formula, system, functional, remark, result
amorphous In-Zn mixed oxide with a molar In-to-Zn ratio of 1:5, "Zn atom (bonded to 4 O; 3.38 Å from the defect) at an O vacancy (charge 0; the missing O was bonded to 3 In; nearest metals In at 1.8 Å, In at 1.9 Å, In at 2.3 Å, Zn at 3.1 Å and Zn at 3.2 Å)", r²SCAN, not checked against measurements; a learned potential made the glass; with the core hole its sign may differ, "Zn 1s binding energy shift in the initial-state approximation, relative to the Zn mean in the pristine film 0.12 eV; Zn 1s BE shift (initial state only, same atom, defective minus pristine) 0.01 eV"
"non-crystalline RuO2 skin on Ru(0001) carrying 3.8 OH groups per nm² (native oxide of ruthenium, modelled)", "reaction SiMe2(NMe2)2 → SiMe2(NMe2)* + NMe2* (SiMe2(NMe2)2 = bis(dimethylamino)dimethylsilane), 1.57 nm² cell, gas at 10 Pa", transition-state theory on r²SCAN+rVV10, this method missed its lab check on sticking probabilities; includes a change of the surface's moments; includes a rearrangement of the surface; one patch of a glass that a learned potential made; with estimated vibrations, log10 of the frequency factor for reaction of the adsorbed molecule in s⁻¹ at 250 °C 14.2; log10 of the rate constant from the adsorbed state in s⁻¹ at 250 °C 1.7
gas-phase dissociation Te(OH)(OiPr)⁻ → Te(OH)⁻ + OiPr, -, ωB97M-V//ωB97X-D3(BJ), not checked against measurements, D(0 K) 1.73 eV
gas-phase dissociative ionization e⁻ + Ni(CO)3(CNMe) → Ni(CO)3 + CNMe⁺ + 2 e⁻, CNMe: methyl isocyanide, r²SCAN-D4//ωB97X-D3(BJ), not checked against measurements, thermodynamic threshold energy at 0 K 12.58 eV